Q: What does MS0 give for substitutional Ru on the Fe site (site 1 of 4) in Fe₇Co [P4/mmm] (1 in 28)?
A: The electronic density of states near the Fermi level (within about 0.4 eV) is 0.580 states/eV per atom, the spin polarisation near the Fermi level is 28.55 %, the net spin magnetic moment per cell is 68.36 Bohr magnetons and the maximum atom-resolved spin moment is 2.619 Bohr magnetons.

Task: estimate the r2SCAN result for AgCu3Al2 [P3m1].
Answer: electronic density of states near the Fermi level (within about 0.4 eV) 0.281 states/eV per atom

Q: What does rev-vdW-DF2 give for Fe₂Ni₇ [P-62m]?
A: The electronic density of states near the Fermi level (within about 0.4 eV) is 1.099 states/eV per atom, the spin polarisation near the Fermi level is -47.01 % and the maximum atom-resolved spin moment is 2.612 Bohr magnetons.

Task: estimate the LAK result for IrAl₃ [P6₃/mmc].
Answer: electronic density of states near the Fermi level (within about 0.4 eV) 0.192 states/eV per atom

Q: What does MS-B86bl give for FeRh2Sn [I4/mmm]?
A: The electronic density of states near the Fermi level (within about 0.4 eV) is 0.549 states/eV per atom, the spin polarisation near the Fermi level is -45.67 % and the maximum atom-resolved spin moment is 3.262 Bohr magnetons.

Task: estimate the HSE06+D3(BJ) result for I substituting for Te (site 3 of 4) in Mo3VS4Te4 [Pm] (1 in 8).
Answer: electronic density of states near the Fermi level (within about 0.4 eV) 0.211 states/eV per atom

Task: estimate the r2SCAN+rVV10 result for Sc₂Mn₂CSi₂ [I4/mmm].
Answer: electronic density of states near the Fermi level (within about 0.4 eV) 0.755 states/eV per atom, spin polarisation near the Fermi level 8.02 % and maximum atom-resolved spin moment 2.024 Bohr magnetons

Task: estimate the r2SCAN result for substitutional Ag on the Cu site in Ti₂Ta₂Ru₃Cu [R3m] (1 in 4).
Answer: electronic density of states near the Fermi level (within about 0.4 eV) 0.657 states/eV per atom